DFT results

Ti4MoIr3 (space group I4/mmm) | OFR2 (remark: doubtful: it includes the strain energy of another functional's geometry) | formation energy: -0.8 eV/atom
La3AlO (space group Pm-3m), on the lattice of La3SnO | HSE06 hybrid DFT (remark: doubtful) | density of states within about 0.2 eV of the Fermi level: 0.397 states/eV per atom
Ti6CN5 (space group P-31m) | r2SCAN meta-GGA | phonon-limited resistivity at 300 K: 27 μΩ cm
hexagonal La2O3 (space group P-3m1), +1.5% uniaxial strain along [11-20] | r2SCAN meta-GGA | mean transverse strain: -0.611 %
SnCu4GeS6 (space group Cm), (100)-plane biaxial strain: +2% | DFT (PBEsol) | longest distance from S to its first shell of neighbours: 2.550 Å | strain normal to the (100) plane: -1.438 %
AuBa2P (space group Fm-3m) | r2SCAN meta-GGA | hole mass (harmonic mean over directions): 0.266 m_e
ZnAgAu2Sc2Mg2 (space group P-4m2) | HSEsol | volume: 18 Å³/atom
HfSnSe2Te2 (space group P-3m1), -3.6% uniaxial strain along [0001] | OFR2 | density of states within about 0.2 eV of the Fermi level: 0.153 states/eV per atom